formula, symmetry, case, method, remark, result
tetragonal AlAg₄Sc₅, P4/mmm, "(110) facet, film thickness 7.2 Å", HSE12, -, calculated band gap E_g 0.0 eV
Sc2Te3, R-3, "(10-10) surface, 8.1 Å film", vdW-DF3-opt1, doubtful: it includes the strain energy of another functional's geometry, surface energy per unit area 0.7 J m-2
monoclinic Li₃Cs₂Br₅, C2/m, "(010) facet, film thickness 8.7 Å", HSE06, -, calculated E_g (direct) 5.335 eV
L21 AlNi₂Hf, -, "neutral Al-site vacancy, 32-atom supercell, elemental reference states", PET-OMat-S (machine-learned potential), -, energy of formation 3.1 eV
Mg6RhAg, I4/mmm, -, PET-OMat-S (machine-learned potential), -, V/N 19 Å³/atom
orthorhombic Al₄NiIrRu₂, Pmm2, -, r²SCAN, -, lattice parameter a 3.005 angstrom; b 4.144 angstrom; c-axis length 8.325 angstrom; D_calc 8.986 g/cm³; mean nearest-neighbor separation 2.527 angstrom; mean interatomic distance between iridium and its 14 nearest neighbouring atoms 2.738 angstrom
TiW2NbSe8, P-6m2, "neutral Nb-on-W antisite, 36-atom cell, from the pure elements", rVV10, -, energy of formation -1.0 eV
InLiSi₂O₆ clinopyroxene, -, "(001) facet, film thickness 10.1 Å", r²SCAN, -, surface energy per unit area 1.4 J m-2